Calculations on KNaZn2F6 (Fm-3m) (+3% uniaxial strain along [001]) with PW91 yield a strain energy of 4.091 meV atom⁻¹ and an axial stress under uniaxial loading (tensile positive) of 2.922 GPa.
Calculations on monoclinic CSi₂N₄ (#11) (under uniaxial strain of +2% in the [010] direction) with DFT-PBEsol yield a strain energy of 5.151 meV atom⁻¹ and an axial stress under uniaxial loading (tensile positive) of 8.974 GPa.
Calculations on tetragonal ScBSe₃ (#119) (biaxially strained by -1.5% in the (001) plane) with PET-MAD-S 1.6 (machine-learned potential) yield a strain energy of 6.314 meV atom⁻¹ and a mean in-plane normal stress in the tension-positive convention of -3.349 GPa.
Calculations on Cd3SSe2 (R3) (+3% biaxial strain in the (0001) plane, other dimensions held) with PET-OMAD-S (machine-learned potential) yield a strain energy of 17.12 meV atom⁻¹ and a mean in-plane normal stress in the tension-positive convention of 3.189 GPa.
With PET-OMAD-S (machine-learned potential), we obtain for BeGeCTe (I212121) (-2.4% uniaxial strain along [100]) a strain energy of 2.406 meV atom⁻¹ and an axial stress under uniaxial loading (tensile positive) of -1.641 GPa.
With DFT-PBEsol, we obtain for trigonal Ba₃SrTa₂O₉ (#164) (biaxially strained by +1.6% in the (112̄0) plane) a strain energy of 4.151 meV atom⁻¹ and a mean in-plane normal stress in the tension-positive convention of 2.632 GPa.
With PET-MAD-S 1.6 (machine-learned potential), we obtain for orthorhombic BaGe (#63) (under uniaxial strain of -1% in the [100] direction) a strain energy of 0.764 meV atom⁻¹ and an axial stress under uniaxial loading (tensile positive) of -0.702 GPa.
With DFT (LDA), we obtain for tetragonal In₅PAs₄ (#119) (under uniaxial strain of +1.5% in the [110] direction) a strain energy of 0.977 meV atom⁻¹ and an axial stress under uniaxial loading (tensile positive) of 0.796 GPa.
With PET-OMat-S (machine-learned potential), we obtain for Al5AsSb4 (R3m) (+2% biaxial strain in the (0001) plane) a strain energy of 7.809 meV atom⁻¹ and a mean in-plane normal stress in the tension-positive convention of 2.108 GPa.
Calculations on Zr4GeSb7 (Pm) (+1.6% biaxial strain in the (001) plane) with PET-MAD-S 1.6 (machine-learned potential) yield a strain energy of 6.056 meV atom⁻¹ and a mean in-plane normal stress in the tension-positive convention of 2.505 GPa.
With DFT-PBE, we obtain for rhombohedral Y₃Sc₃InN₇ (#160) (under uniaxial strain of +1.5% in the [0001] direction) a strain energy of 2.800 meV atom⁻¹ and an axial stress under uniaxial loading (tensile positive) of 4.743 GPa.
With PET-OMat-S (machine-learned potential), we obtain for monoclinic Si₂GeO₆ (#5) (biaxially strained by +0.8% in the (001) plane) a strain energy of 0.447 meV atom⁻¹ and a mean in-plane normal stress in the tension-positive convention of 0.654 GPa.
With DFT-r2SCAN, we obtain for orthorhombic Al₄P₂AsSb (#25) (biaxially strained by -3% in the (010) plane) a strain energy of 20.98 meV atom⁻¹ and a mean in-plane normal stress in the tension-positive convention of -4.969 GPa.
Calculations on triclinic HfZr₃O₈ (#1) (under uniaxial strain of -3% in the [001] direction) with MACE-MPA-0+D3(BJ) (machine-learned potential) yield a strain energy of 5.381 meV atom⁻¹ and an axial stress under uniaxial loading (tensile positive) of -4.736 GPa.
Calculations on tetragonal BaTiO₃ (uniaxial strain ∥ [100]: +1%, transverse dimensions constant) with DFT-PBE yield a strain energy of 0.966 meV atom⁻¹ and an axial stress under uniaxial loading (tensile positive) of 2.460 GPa.
With r²SCAN+D3(BJ), we obtain for trigonal In₂Ga₂Se₃Te (#156) (-2.4% equibiaxial strain in (0001), other strain components zero) a strain energy of 11.26 meV atom⁻¹ and a mean in-plane normal stress in the tension-positive convention of -2.687 GPa.